Simulation summary

intermetallic Ba4PtZn3 (space group Pmm2) by r2SCAN → crystal density 5.74 g/cm3, ΔE vs. competing phases 40 meV atom⁻¹, E_coh 2.65 eV atom⁻¹, density of states at the Fermi level 0.87 per eV per atom
Mg3ZnS4 (space group Pmn21), temperature: 300 by r2SCAN+rVV10 → r2SCAN Boltzmann-transport lattice thermal conductivity κ_l along the best-conducting direction at 300 K 14.16 W/m-K, κ_L (avg., isotopically pure, 300 K, r2SCAN-BTE) 14.14 W/m-K, four-phonon scattering rate of heat-carrying phonons normalized to their total rate at 300 K (Boltzmann equation, r2SCAN functional) 9.6 %, Λ at κ_cum/κ_L = 0.5 (r2SCAN phonon BTE, 300 K) 90.1 nm, κ_L along a at 300 K (BTE, r2SCAN) 13.99 W/m-K, lattice thermal conductivity along the b axis at 300 K (BTE, r2SCAN) 12.39 W/m-K
magnesium manganese oxide (Mg2Mn3O8) (space group R-3m) by r2SCAN+U → magnetization M 0.69 Bohr magnetons per atom
SnP2Se6 (space group R3) by HSE06 with spin-orbit coupling where it matters, averaged at 300 K, over all directions → HSE06 mean hole effective mass m_h* 0.97 m0
intermetallic LiBa2Rh (space group R3m) by r2SCAN+rVV10 → E_form -0.12 eV atom⁻¹
InAsSe (space group Pbam), temperature: 300 by r2SCAN+rVV10 → c-axis phonon thermal conductivity κ_ph at T = 300 K (Boltzmann transport equation, r²SCAN meta-GGA) 10.81 W/m-K, gain in phonon thermal conductivity at 300 K on removing isotope scattering (r2SCAN with a dispersion correction) 1.4 %
lanthanum gadolinium oxide (La3GdO) (space group Pm-3m) by r2SCAN (remark: without scattering by electrons or spins; metallic, and in good metals electrons carry most of the heat; the lattice part leaves out scattering by electrons, so may be too high) → PBEsol Wiedemann-Franz electronic thermal conductivity κ_el at 300 K 16.00 W/m-K, κ_L along a at 300 K (BTE, r2SCAN) 7.14 W/m-K, lattice thermal conductivity along the b axis at 300 K (BTE, r2SCAN) 7.14 W/m-K, c-axis phonon thermal conductivity κ_ph at T = 300 K (Boltzmann transport equation, r²SCAN meta-GGA) 7.14 W/m-K, κ_L (avg., isotopically pure, 300 K, r2SCAN-BTE) 7.31 W/m-K, r2SCAN Boltzmann-transport lattice thermal conductivity κ_l along the best-conducting direction at 300 K 7.14 W/m-K
NaYSe2O6 (space group Pna21) by r2SCAN+rVV10 → bulk modulus B_0 40 GPa
Hf2ZrN4 (space group C2/m) by HSE06 → calculated band gap 1.83 eV
thallium silver gallium selenide (TlAg2GaSe4) (space group I-4) by r2SCAN+rVV10 → E_form -0.36 eV atom⁻¹
calcium lanthanum oxide (CaLa2O4) (space group Cmce) by HSE06 → volume 16.6 Å3/atom
erbium zinc germanide (Er2ZnGe3) (space group Fmmm) by r2SCAN → frequency shift per unit pressure of the highest Gamma-point phonon 5.91 cm⁻¹ per GPa, mode Grüneisen parameter γ_i for the highest zone-centre optical mode 1.32, pressure slope dν/dP of the highest-wavenumber Raman band 3.84 cm⁻¹ per GPa, minimum Grüneisen parameter of zone-center modes above 50 cm⁻¹ -1.08, bulk modulus under hydrostatic pressure 63 GPa, highest zone-centre vibrational wavenumber excluding the longitudinal-optical (LO) shift 281 cm-1